Simulation summary

Compound	Symmetry	Case	Method	Result
Tl2As2SnS6	P-3	+2.4% biaxial strain in the (0001) plane, other dimensions held	DFT (PBE)	effective mass of electrons 0.63 m₀
In$_2$GaS$_3$	Immm	+1.5% (001) biaxial strain	DFT (PBE)	cell volume per atom 22 Å^3/atom
ordered Sn$_{0.2}$Si$_{0.8}$C	P3m1	+1.5% (0001) biaxial strain	DFT (PBEsol)	effective mass of electrons 0.33 m₀
YScSi2O7	C2	-	RPBE	reciprocal of the direction-averaged inverse hole effective mass 2.527 m₀